{"compound": "aqueous [Al(HO2)2(H2O)4]⁺", "system": "octahedral, singlet, ligand bound by 2 O, protonated at O ×2; ligand, in any protonation state: peroxide", "method": "ωB97M-V/SMD//B3LYP-D4 with no outer waters", "highest occupied molecular orbital (HOMO) energy [eV]": -9.982, "LUMO energy level (E_LUMO, potentially a diffuse state) [eV]": 0.478, "continuum solvation energy [kJ/mol]": -359.5, "μ about the COM [D]": 8.25}
{"compound": "aqueous [TiF2(OH)3(H2O)]⁻", "system": "distorted octahedral, singlet", "method": "ωB97M-V/SMD//B3LYP-D4 with no outer waters", "highest occupied molecular orbital (HOMO) energy [eV]": -10.556, "LUMO energy level (E_LUMO, potentially a diffuse state) [eV]": 0.734, "continuum solvation energy [kJ/mol]": -322.2, "μ about the COM [D]": 8.08}
{"compound": "[Ca(HPO₄)(H₂O)₇]⁰(aq)", "system": "dodecahedral, singlet, ligand bound by 1 phosphoryl O, protonated at phosphoryl O; ligand, in any protonation state: phosphate", "method": "ωB97M-V/SMD//B3LYP-D4 with no outer waters", "highest occupied molecular orbital (HOMO) energy [eV]": -9.620, "LUMO energy level (E_LUMO, potentially a diffuse state) [eV]": 0.464, "continuum solvation energy [kJ/mol]": -297.4, "dipole magnitude [D]": 25.33}
{"compound": "[Al(C₆H₄NO₂)(H₂O)₄]²⁺(aq)", "system": "octahedral, singlet, ligand bound by 1 carboxyl O and 1 ring N; ligand, in any protonation state: picolinate", "method": "ωB97M-V/SMD//B3LYP-D4 with no outer waters", "highest occupied molecular orbital (HOMO) energy [eV]": -10.334, "LUMO energy level (E_LUMO, potentially a diffuse state) [eV]": -0.185, "continuum solvation energy [kJ/mol]": -987.5, "μ about the COM [D]": 24.51}
{"compound": "aqueous [CrO2F3(OH)]²⁻", "system": "distorted octahedral, singlet", "method": "ωB97M-V/SMD//B3LYP-D4 with no outer waters", "highest occupied molecular orbital (HOMO) energy [eV]": -10.210, "LUMO energy level (E_LUMO, potentially a diffuse state) [eV]": -1.126, "continuum solvation energy [kJ/mol]": -901.7, "μ about the COM [D]": 4.35}
{"compound": "[Ni(H₂O)₆]²⁺(aq)", "system": "octahedral coordination, spin triplet", "method": "ωB97M-V/SMD//B3LYP-D4 with no outer waters", "highest occupied molecular orbital (HOMO) energy [eV]": -11.330, "LUMO energy level (E_LUMO, potentially a diffuse state) [eV]": 0.349, "continuum solvation energy [kJ/mol]": -916.6, "μ about the COM [D]": 3.65}
{"compound": "[CeCl₂(OH)(H₂O)₅]⁰(aq)", "system": "dodecahedral, doublet", "method": "ωB97M-V/SMD//B3LYP-D4 with no outer waters", "highest occupied molecular orbital (HOMO) energy [eV]": -8.494, "LUMO energy level (E_LUMO, potentially a diffuse state) [eV]": 0.368, "continuum solvation energy [kJ/mol]": -211.0, "dipole magnitude [D]": 12.56}
{"compound": "aqueous [Co(NH2OH)(H2O)5]²⁺", "system": "octahedral, quartet, ligand bound by 1 O on N, protonated at amine N; ligand, in any protonation state: hydroxylamine", "method": "ωB97M-V/SMD//B3LYP-D4 with no outer waters", "highest occupied molecular orbital (HOMO) energy [eV]": -10.115, "LUMO energy level (E_LUMO, potentially a diffuse state) [eV]": 0.384, "continuum solvation energy [kJ/mol]": -878.4, "μ about the COM [D]": 4.75}
{"compound": "aqueous [CoI(H2O)5]⁺", "system": "octahedral, quartet", "method": "ωB97M-V/SMD//B3LYP-D4 with no outer waters", "highest occupied molecular orbital (HOMO) energy [eV]": -8.662, "LUMO energy level (E_LUMO, potentially a diffuse state) [eV]": 0.422, "continuum solvation energy [kJ/mol]": -374.6, "μ about the COM [D]": 18.55}
{"compound": "[Zn(C₂H₄NO₂)₂(H₂O)₂]⁰(aq)", "system": "octahedral, singlet, ligand bound by 2 amine N and 2 carboxyl O; ligand, in any protonation state: glycinate", "method": "ωB97M-V/SMD//B3LYP-D4 with no outer waters", "highest occupied molecular orbital (HOMO) energy [eV]": -9.672, "LUMO energy level (E_LUMO, potentially a diffuse state) [eV]": 0.548, "continuum solvation energy [kJ/mol]": -251.1, "dipole magnitude [D]": 20.67}
{"compound": "aqueous [Fe(C₂H₃O₂)(OH)(H₂O)₄]⁺ ion", "system": "octahedral, sextet, ligand bound by 1 carboxyl O; ligand, in any protonation state: acetate", "method": "ωB97M-V/SMD//B3LYP-D4 with no outer waters", "highest occupied molecular orbital (HOMO) energy [eV]": -10.538, "LUMO energy level (E_LUMO, potentially a diffuse state) [eV]": -1.236, "continuum solvation energy [kJ/mol]": -340.3, "μ about the COM [D]": 11.20}
{"compound": "aqueous-phase [Ru(CH₅N)(H₂O)₅]3+", "system": "octahedral, doublet, ligand bound by 1 amine N; ligand, in any protonation state: methylamine", "method": "ωB97M-V/SMD//B3LYP-D4 with no outer waters", "highest occupied molecular orbital (HOMO) energy [eV]": -10.667, "LUMO energy level (E_LUMO, potentially a diffuse state) [eV]": -1.700, "continuum solvation energy [kJ/mol]": -1914.8, "μ about the COM [D]": 2.35}
{"compound": "aqueous [VOF2(OH)(H2O)]⁻", "system": "distorted trigonal bipyramidal, doublet", "method": "ωB97M-V/SMD//B3LYP-D4 with no outer waters", "highest occupied molecular orbital (HOMO) energy [eV]": -9.043, "LUMO energy level (E_LUMO, potentially a diffuse state) [eV]": 0.813, "continuum solvation energy [kJ/mol]": -313.0, "μ about the COM [D]": 7.79}
{"compound": "[Au(OH)(H₂O)]⁰(aq)", "system": "singlet state, linear geometry", "method": "ωB97M-V/SMD//B3LYP-D4 with no outer waters", "highest occupied molecular orbital (HOMO) energy [eV]": -9.553, "LUMO energy level (E_LUMO, potentially a diffuse state) [eV]": 0.757, "continuum solvation energy [kJ/mol]": -96.9, "dipole magnitude [D]": 8.95}
{"compound": "[Cu(C₂H₅O₇P₂)(H₂O)₄]⁻(aq)", "system": "distorted square pyramidal, doublet, ligand bound by 1 phosphoryl O, protonated at alcohol O and phosphoryl O; ligand, in any protonation state: 1-hydroxyethane-1,1-diphosphonate", "method": "ωB97M-V/SMD//B3LYP-D4 with no outer waters", "highest occupied molecular orbital (HOMO) energy [eV]": -9.251, "LUMO energy level (E_LUMO, potentially a diffuse state) [eV]": -0.589, "continuum solvation energy [kJ/mol]": -477.6, "μ about the COM [D]": 23.21}
{"compound": "[Sb(NH₃)(OH)₃]⁰(aq)", "system": "see-saw coordination, S = 0 state", "method": "ωB97M-V/SMD//B3LYP-D4 with no outer waters", "highest occupied molecular orbital (HOMO) energy [eV]": -9.160, "LUMO energy level (E_LUMO, potentially a diffuse state) [eV]": 0.956, "continuum solvation energy [kJ/mol]": -93.2, "dipole magnitude [D]": 6.67}
{"compound": "[TeO₂F₃(OH)]²⁻(aq)", "system": "octahedral, S = 0", "method": "ωB97M-V/SMD//B3LYP-D4 with no outer waters", "highest occupied molecular orbital (HOMO) energy [eV]": -10.196, "LUMO energy level (E_LUMO, potentially a diffuse state) [eV]": 0.081, "continuum solvation energy [kJ/mol]": -891.6, "μ about the COM [D]": 3.40}
{"compound": "aqueous [Au(C₃H₄N₂)(H₂O)]⁺ ion", "system": "linear, singlet, ligand bound by 1 ring N, protonated at ring N; ligand, in any protonation state: imidazole", "method": "ωB97M-V/SMD//B3LYP-D4 with no outer waters", "highest occupied molecular orbital (HOMO) energy [eV]": -9.497, "LUMO energy level (E_LUMO, potentially a diffuse state) [eV]": 0.665, "continuum solvation energy [kJ/mol]": -244.1, "μ about the COM [D]": 2.06}
{"compound": "aqueous [CoF4(H2O)2]⁻", "system": "octahedral, singlet", "method": "ωB97M-V/SMD//B3LYP-D4 with no outer waters", "highest occupied molecular orbital (HOMO) energy [eV]": -10.894, "LUMO energy level (E_LUMO, potentially a diffuse state) [eV]": 0.392, "continuum solvation energy [kJ/mol]": -364.1, "μ about the COM [D]": 9.71}
{"compound": "aqueous [Ru(C₅H₇O₂)(OH)(H₂O)₃]⁺ ion", "system": "octahedral, doublet, ligand bound by 2 carbonyl O; ligand, in any protonation state: acetylacetonate", "method": "ωB97M-V/SMD//B3LYP-D4 with no outer waters", "highest occupied molecular orbital (HOMO) energy [eV]": -8.868, "LUMO energy level (E_LUMO, potentially a diffuse state) [eV]": -0.598, "continuum solvation energy [kJ/mol]": -301.3, "μ about the COM [D]": 3.93}
{"compound": "[Ce(C₂O₄)(H₂O)₆]²⁺(aq)", "system": "square antiprismatic, singlet, ligand bound by 2 carboxyl O; ligand, in any protonation state: oxalate", "method": "ωB97M-V/SMD//B3LYP-D4 with no outer waters", "highest occupied molecular orbital (HOMO) energy [eV]": -10.382, "LUMO energy level (E_LUMO, potentially a diffuse state) [eV]": -2.816, "continuum solvation energy [kJ/mol]": -1177.1, "μ about the COM [D]": 31.68}
{"compound": "C₆H₉NO₆ in an aqueous medium", "system": "singlet, protonated at amine N and carboxyl O ×2; ligand, in any protonation state: nitrilotriacetate", "method": "ωB97M-V/SMD//B3LYP-D4 with no outer waters", "highest occupied molecular orbital (HOMO) energy [eV]": -10.055, "LUMO energy level (E_LUMO, potentially a diffuse state) [eV]": 0.799, "continuum solvation energy [kJ/mol]": -207.7, "dipole magnitude [D]": 18.08}
{"compound": "[Cu(C₄H₄O₆)(H₂O)₂]⁻(aq)", "system": "roughly seesaw, singlet, ligand bound by 2 alcohol OH, protonated at coordinated alcohol O ×2; ligand, in any protonation state: L-tartrate", "method": "ωB97M-V/SMD//B3LYP-D4 with no outer waters", "highest occupied molecular orbital (HOMO) energy [eV]": -8.481, "LUMO energy level (E_LUMO, potentially a diffuse state) [eV]": 0.658, "continuum solvation energy [kJ/mol]": -326.7, "μ about the COM [D]": 15.29}
{"compound": "[Cd(HO₂)₃(H₂O)₂]⁻(aq)", "system": "distorted trigonal bipyramidal, singlet, ligand bound by 3 O, protonated at O ×3; ligand, in any protonation state: peroxide", "method": "ωB97M-V/SMD//B3LYP-D4 with no outer waters", "highest occupied molecular orbital (HOMO) energy [eV]": -8.752, "LUMO energy level (E_LUMO, potentially a diffuse state) [eV]": 0.772, "continuum solvation energy [kJ/mol]": -330.6, "μ about the COM [D]": 8.57}